DFT results

According to DFT (r2SCAN), a Ga atom (with a share of the trapped electrons; neighbours O at 1.89, 1.91 and 1.94 Å; nearest metal Zn at 2.55 Å; 1.39 Å from the defect) at an O vacancy (charge 0; the missing O was bonded to 2 In, 1 Ga and 1 Zn; nearest metals Ga at 1.4 Å, Zn at 1.6 Å, In at 2.5 Å, In at 2.9 Å and Ga at 3.1 Å) in reduced-density amorphous InGaZnO4 (ρ = 5.53 g cm⁻³) (remark: such values missed their lab check; a learned potential made the glass; the sign means little, as η is near 1) has a quadrupole interaction constant C_Q of the ⁷¹Ga nucleus of 15.7 MHz and an asymmetry parameter of the nuclear quadrupole interaction of 0.84.